First-principles data

r2SCAN+U gives CsTiF4 (P4/mmm) a formation energy from the elements of -3.5 eV atom⁻¹. r2SCAN+U predicts that Li4Ti3O8 (C2) has a formation energy from the elements of -2.9 eV atom⁻¹. r2SCAN+rVV10 predicts that Pt2CoFe (I4/mmm) has a formation energy from the elements of -0.3 eV atom⁻¹. Experimentally, K2HgBr4 (phase not stated) has a formation enthalpy of -963.6 kJ/mol. r2SCAN+rVV10 gives potassium tetrabromomercurate(II) (P21/m) a formation energy from the elements of -1.4 eV atom⁻¹. DFT-PBE gives SrMg2Bi2 (P-3m1) a formation energy from the elements of -0.6 eV atom⁻¹. DFT-r2SCAN predicts that PtRb2H4 (I4/mmm) has a formation energy from the elements of -0.5 eV atom⁻¹. DFT-r2SCAN predicts that Mo5Na4O16 (I4/mmm) has a formation energy from the elements of -2.1 eV atom⁻¹. r2SCAN+rVV10 predicts that RbCuFeS2 (I-4m2) has a formation energy from the elements of -0.8 eV atom⁻¹.